First-principles data

Calculations on the (110) surface of tetragonal CaCuAs in I41md, No. 109 (d_slab = 7.2 Å) with LDA (remark: doubtful: it includes the strain energy of another functional's geometry) yield a surface energy of 0.96 J/m2.

Calculations on cubic MgZrPdCu in F-43m, No. 216 with PET-OMat-S (machine-learned potential) yield a shear modulus (Hill average) of 32.68 GPa, a Young's modulus (Hill average) of 89.12 GPa, an elastic constant C11 of 137.2 GPa, an elastic constant C12 of 94.49 GPa, an elastic constant C44 of 43.47 GPa and a Poisson's ratio (Hill average) of 0.363.